Simulation summary

| compound | symmetry | case | functional | remark | bulk modulus [GPa] | measured |
|---|---|---|---|---|---|---|
| Sn₂Ge₃S₅ | C2/m, monoclinic | - | MACE-MPA-0 (machine-learned potential) | - | 54 | - |
| Hf₃IrSi₄ | Pm, monoclinic | - | PET-OMat-S (machine-learned potential) | - | 158 | - |
| Ba₂RuSnO₆ | P4/mmm, tetragonal | - | SevenNet-0 (machine-learned potential) | not the ground state | 138 | - |
| GeZrO₃ | Pnma, orthorhombic | - | MACE-MPA-0 (machine-learned potential) | - | 132 | - |
| NbTaC₂ | P4/mmm, tetragonal | with the lattice vectors of ZrTaC₂ | r2SCAN | - | 240 | - |
| In₂Ga₂SSe₃ | P3m1, trigonal | - | MACE-MPA-0+D3(BJ) (machine-learned potential) | - | 29 | - |
| GaSBr | Pmmn, orthorhombic | - | rev-vdW-DF2 | - | 28 | - |
| Cu₃Ge | Pm3̄m, cubic | - | PET-MAD-S 1.6 (machine-learned potential) | - | 120 | - |
| rutile GeO2 | P42/mnm | - | PBE | - | 202 | bulk modulus 257.6 GPa (rutile, ultrasonics) |
| Mg₄Zn₄S₅Se₃ | R3m, rhombohedral | - | SevenNet-0 (machine-learned potential) | - | 57 | - |
| Fe₃NiB₂ | Fmm2, orthorhombic | - | MACE-MPA-0 (machine-learned potential) | - | 224 | - |
| Sn₂GeSi | P2₁/m, monoclinic | - | MACE-MPA-0 (machine-learned potential) | - | 52 | - |